Computed values

hybrid DFT (HSE06) gives SiCO4 (P1) (remark: doubtful: it includes the strain energy of another functional's geometry) a SiO2–CO2 mixing energy (P1 endmembers as reference) of 31.27 meV per atom.